First-principles data

a-InGaZnO4 model prepared by cooling at 3 K/ps, O atom (bonded to 1 In, 2 Ga and 1 Zn; 3.43 Å from the defect) at an O vacancy holding one H (charge -1; as H on metal; the missing O was bonded to 1 In, 1 Ga and 2 Zn; nearest metals Zn at 1.6 Å, Zn at 1.9 Å, Ga at 2.2 Å, In at 2.6 Å and Ga at 3.0 Å) / LAK on r2SCAN geometries (remark: such values missed their lab check; a learned potential made the glass; metals trap two of the electrons, and in HSE06 such forms are almost never as stable as charge +1; the sign means little, as η is near 1) / quadrupole coupling C_Q of ¹⁷O: -2.45 MHz